Computed values

formula  symmetry  case  functional  remark  result
an extra Bi atom in amorphous La2O3  -  charge +1, Fermi level at mid-gap, mean over cells' lowest sites  DD-PBE0 on r2SCAN geometries  not checked against measurements; a learned potential made the glass; the glass settled further in some cells; this method may prefer other sites  solution energy relative to a free bismuth atom -2.27 eV
rhodium aluminide (RhAl)  Pm-3m  antimony replacing aluminum  PBEsol on r2SCAN geometries  not checked against measurements  heat of solution of antimony (references: bulk Sb and bulk Al) 3.08 eV
interstitial Ir in low-density vitreous SiO2  -  charge -1, Fermi level at mid-gap, mean over cells' lowest sites  PBEsol on r2SCAN geometries  not checked against measurements; the glass is a bond-switching model  heat of solution relative to bulk Ir 5.82 eV; solution energy relative to a free iridium atom -2.56 eV
Mg_i in amorphous Ru46W28N26  -  relaxed from the largest voids, mean over sites  r²SCAN  not checked against measurements; a learned potential made the glass; the glass settled further at some sites  heat of solution relative to bulk Mg -0.62 eV
an extra Ru atom in amorphous CaMgSi2O6  -  charge +2, Fermi level at mid-gap, mean over cells' lowest sites  DD-PBE0 on r2SCAN geometries  not checked against measurements; a learned potential made the glass  solution energy relative to a free ruthenium atom -3.46 eV
niobium carbide (NbC)  Fm-3m  osmium interstitial  optB86b-vdW on r2SCAN geometries  not checked against measurements  heat of solution of Os from bulk osmium 8.92 eV
Rh_i in amorphous GeSe  -  charge +3, Fermi level at mid-gap, mean over cells' lowest sites  r²SCAN  not checked against measurements; a learned potential made the glass  heat of solution relative to bulk Rh -0.13 eV; solution energy relative to a free rhodium atom -5.53 eV
zirconium diboride (ZrB2)  P6/mmm  chlorine trapped by the zirconium vacancy, Cl next to 4 B and 2 Zr, including the vacancy's formation, Cl taken from HCl with release of H2, removed Zr referred to the pure element  r²SCAN  not checked against measurements  dissolution energy neglecting zero-point vibrations 10.02 eV; dissolution energy including zero-point vibrational energy 10.03 eV
hafnium carbide (HfC)  Fm-3m  silver replacing carbon  optB86b-vdW on r2SCAN geometries  not checked against measurements  dissolution energy of Ag with bulk Ag and diamond as reference states 5.09 eV
SnO2 in the amorphous state  -  one Ar atom, at one cell's lowest site, centred 2.3 Å from the nearest atom of the undisturbed glass, closest contact Ar to O 2.60 Å  r2SCAN on r2SCAN+rVV10 geometries  not checked against measurements; a learned potential made the glass  gas insertion energy E_ins (w.r.t. the free gas, negative for binding) 1.36 eV
PtAl2  Fm-3m  Au on Al's site  r²SCAN  not checked against measurements  heat of solution of gold (references: bulk Au and bulk Al) 1.45 eV
pentatitanium trisilicide (Ti5Si3)  P63/mcm  iron interstitial  PBEsol on r2SCAN geometries  not checked against measurements  heat of solution of Fe from bulk iron 0.81 eV
TaN  P-6m2  Cr on Ta's site, rich limits set by the pure elements or spontaneous vacancies, ignoring other compounds  RPBE on r2SCAN geometries  not checked against measurements  heat of solution of bulk chromium at the Ta-rich limit 1.86 eV; heat of solution of bulk chromium at the N-rich limit -0.03 eV
NbSi2  P6222  Co on Si's site  r²SCAN  not checked against measurements  heat of solution of cobalt (references: bulk Co and bulk Si) 1.44 eV
iridium monosilicide (IrSi)  Pnma  iodine interstitial, most stable site, I taken from I2 gas  RPBE on rescaled r2SCAN geometries  not checked against measurements; the lowest interstitial has a host atom off its site, which may take a high barrier to reach; the small cell strains the interstitial, raising its energy  dissolution energy neglecting zero-point vibrations 5.90 eV; solution energy E_sol with r²SCAN ZPE 5.92 eV
Ti2N  P42/mnm  interstitial He, most stable site, He taken from He gas  RPBE on rescaled r2SCAN geometries  not checked against measurements  dissolution energy neglecting zero-point vibrations 3.25 eV; solution energy E_sol with r²SCAN ZPE 3.31 eV